Si3C (space group P-4m2, No. 115) by GFN1-xTB (tight binding) (remark: doubtful: the cell and its end members may not have kept one structure) → energy of mixing from C and Si in the Fd-3m structure 243.8 meV/atom
SiC3 (space group P-4m2) by PET-MAD-S 1.6 (machine-learned potential) (remark: doubtful: the cell and its end members may not have kept one structure) → energy of mixing from C and Si in the Fd-3m structure 379.0 meV/atom
Si7C (space group P-43m, No. 215) by PET-OMAD-S (machine-learned potential) → energy of mixing from C and Si in the Fd-3m structure 136.9 meV/atom
zinc-blende silicon carbide by PET-OMat-S (machine-learned potential) → energy of mixing from C and Si in the Fd-3m structure -265.2 meV/atom